DFT results

LuBiH2O2S2 (space group Pm), on the lattice of YLuH2O2S2; BLYP (remark: doubtful); m_h* (harmonic average over directions) 0.288 m0
BrI (space group Cmcm), (001) biaxial strain, ε_∥ = -3%, ε_⊥ = 0; rev-vdW-DF2 (remark: doubtful: it relaxed to a cell whose proportions differ from the given one's by over 8%); m_h* (harmonic average over directions) 0.370 m0; energy relative to the unstrained structure 5.911 meV/atom; direction-averaged in-plane stress σ_ip (positive for tension) -0.815 GPa
TeAsI (space group P2_1/m), (100) biaxial strain, ε_∥ = +2.4%, ε_⊥ = 0; r²SCAN+D3(BJ); m_h* (harmonic average over directions) 0.898 m0; energy relative to the unstrained structure 7.123 meV/atom; direction-averaged in-plane stress σ_ip (positive for tension) 1.381 GPa
C2ClNO (space group P-1), external pressure of 1.5 GPa; HSE06+D3 (remark: doubtful); m_h* (harmonic average over directions) 4.447 m0
dry ice (CO2); r²SCAN+D3(BJ) (remark: doubtful); m_h* (harmonic average over directions) 4.274 m0
Ruddlesden-Popper Sr2TiO4 (space group I4/mmm), +1.5% biaxial strain in the (001) plane; vdW-DF-cx; m_h* (harmonic average over directions) 1.488 m0; energy relative to the unstrained structure 4.974 meV/atom; direction-averaged in-plane stress σ_ip (positive for tension) 3.884 GPa
Ca4ZnSe5 (space group R-3m); PBEsol; m_h* (harmonic average over directions) 0.387 m0
LaNiO6I (space group P312); r2SCAN (remark: doubtful); m_h* (harmonic average over directions) 3.955 m0
C8H6O4S2W (space group P-1); rev-vdW-DF2; m_h* (harmonic average over directions) 3.795 m0
LiNbO3-type ZnGeO3 (space group R3c), external pressure of 3 GPa; PBEsol; m_h* (harmonic average over directions) 2.452 m0
Tl2SnCl6 (space group Fm-3m), +1.5% biaxial strain in the (001) plane; MS2 (remark: doubtful); m_h* (harmonic average over directions) 1.630 m0
C20H16Br2 (space group P-1), +1.5% biaxial strain in the (001) plane; rVV10; m_h* (harmonic average over directions) 3.950 m0; energy relative to the unstrained structure 0.282 meV/atom; direction-averaged in-plane stress σ_ip (positive for tension) 0.264 GPa
PbBr2 (space group R-3m); r2SCAN (remark: doubtful); m_h* (harmonic average over directions) 1.185 m0
ordered BiSe1.75S0.25 (space group Cm); r²SCAN+rVV10; m_h* (harmonic average over directions) 0.254 m0
CaBi2TiO6 (space group R3), external pressure of 8 GPa; PBEsol (remark: doubtful); m_h* (harmonic average over directions) 1.211 m0
SiCl4 (space group I-43m), external pressure of 2 GPa; rVV10; m_h* (harmonic average over directions) 1.445 m0
KRuO3 (space group P2_1/c); optPBE-vdW (remark: doubtful: the gap is so narrow that the bands may be inverted); m_h* (harmonic average over directions) 4.384 m0
C10H4Br2N4S4 (space group P21/c), at 1 GPa; r²SCAN+rVV10; m_h* (harmonic average over directions) 1.086 m0
alpha-O (space group C2/m), biaxially strained by -3% in the (100) plane; LDA (remark: doubtful); m_h* (harmonic average over directions) 4.281 m0
Mn4Si7 (space group P-4c2), -1.6% uniaxial strain along [001]; r2SCAN; m_h* (harmonic average over directions) 1.856 m0; energy relative to the unstrained structure 3.609 meV/atom; uniaxial stress (tension positive) -6.284 GPa
KAlSe2 (space group C2/c), with the lattice vectors of KFeSe2; PBEsol; m_h* (harmonic average over directions) 0.720 m0
C2H10N2OSe3W (space group P2_1/c); r²SCAN+D3(BJ); m_h* (harmonic average over directions) 3.246 m0
ScGe2SbTe5 (space group P3m1), external pressure of 1 GPa; r²SCAN+rVV10; m_h* (harmonic average over directions) 0.086 m0
CCl4 (space group Fdd2); PBEsol+D3 (remark: doubtful); m_h* (harmonic average over directions) 5.309 m0